Simulation summary

When rutile TiO2 with 2 Gd for Ti and 1 O vacancy in 8 formula units (lowest arrangement found, stress-free, space group C2) is calculated with r²SCAN+rVV10 (remark: not checked against measurements), the mean bond length of Ti is 1.902 Å, the shortest bond of Ti is 1.763 Å, the effective coordination number of Ti is 4.8, the largest displacement of Ti from its ideal site is 0.46 Å, the mean bond length of Gd is 2.266 Å and the shortest bond of Gd is 2.205 Å.

When the reaction Ni(cyclo[CCHCHCHCH])(Cp)* → Ni(Cp)* + cyclo[CCHCHCHCH]* on Ni(111) is calculated with r²SCAN+rVV10//rev-vdW-DF2 (remark: this method puts whole depositions too far uphill), the reaction energy (each species adsorbed separately) is 0.87 eV.

When an O atom (bonded to 1 Ga at 1.90 Å, 1 In at 2.13 Å and 1 Hf at 2.17 Å; 3.6 Å from the defect's centre; 1.9 Å into the amorphous In3GaZn2O8 from the interface) at N on O's site with added H (charge +2; 1.6 Å into the amorphous In3GaZn2O8 from the interface) in a stack of a-HfO2/a-In3GaZn2O8 stack is calculated with PBEsol ΔSCF on HSE06 geometries (remark: atoms' shifts narrowly missed their lab check; one small model of the interface; includes a wider rearrangement of the stack; a lower structure may be missing), the core-level O 1s binding-energy shift (relative to the mean line inside the amorphous In3GaZn2O8 without the defect) is -0.17 eV, the initial-state part of the O 1s shift (relative to the mean line inside the amorphous In3GaZn2O8 without the defect) is -0.15 eV and the final-state (screening) part of the O 1s shift (relative to the mean line inside the amorphous In3GaZn2O8 without the defect) is -0.02 eV.

When the reaction O-H* + HfCp(NMe2)3 → O-Hf(C5H5)(NMe2)2* + HNMe2 (HfCp(NMe2)3 = (cyclopentadienyl)tris(dimethylamido)hafnium) at a full inhibitor layer of butylamine (bound by BuNH2 + OH* → C4H10N* + H2O; 4.2 per nm²) on amorphous HfO2 with 6.7 OH per nm² (1.19 nm² cell, gas at 10 Pa) is calculated with transition-state theory on HSE06-D3(BJ)//r²SCAN+rVV10 (remark: not checked against measurements; a higher saddle may lie on the way; from a constrained structure, not a true saddle; one patch of a glass that a learned potential made; the true top may be higher; with estimated vibrations), the log10 of the rate constant of the reaction from the adsorbed state in s⁻¹ (250 °C) is -21.7.

We ran HSE06 on a stack of HfO2/SiO2 on Si(001) (model 2) (interface 1, the upper (001) face of Si against SiO2) (remark: one small model of the interface; this method missed its lab check) and found that its valence band offset (VBM of Si less that of amorphous SiO2) is 3.96 eV and its conduction band offset (CBM of amorphous SiO2 less that of Si) is 2.39 eV.

We ran r²SCAN+rVV10 on the reaction O-[C5H15N2Si]* + HfCl4 → O-HfCl3* + [C5H15N2Si]Cl at a full inhibitor layer of tris(dimethylamino)(methyl)silane (bound by SiMe(NMe2)3 + H* → SiC5H15N2* + C2H7N; 1.4 per nm²) on amorphous SiO2 surface with an OH density of 4.1 nm⁻² (in-plane cell area 1.45 nm²) (remark: an unconfirmed saddle; one patch of a glass that a learned potential made; other bonds change too; the slab has a lower form) and found that its reacting Si-Cl distance at the transition state is 2.33 Å, its reacting Hf-O distance at the transition state is 2.34 Å, its reacting Si-O distance at the transition state is 1.95 Å and its reacting Hf-Cl distance at the transition state is 2.63 Å.

When the reaction CO* → C* + O* on Si-terminated CoSi2(111) precovered with 3.6 CO per nm² (slab cell with a surface area of 1.12 nm²) is calculated with rev-vdW-DF2 (remark: not checked against measurements), the reaction energy (each species adsorbed separately) is 1.62 eV.

We ran optB88-vdW//rev-vdW-DF2 on RhCl(PF3)2(ads) → Rh(PF3)2(ads) + Cl(ads) on Rh(111) at a Si precoverage of 10.2 nm⁻² (slab cell with a surface area of 1.57 nm²) (remark: the same calculation in rev-vdW-DF2 missed its lab check on clean surfaces' barriers; an adsorbed state may be short-lived; it may split as it lands; no saddle, as the path falls straight to the products) and found that its energy of the proposed path's top above the adsorbed reactant is 0.23 eV.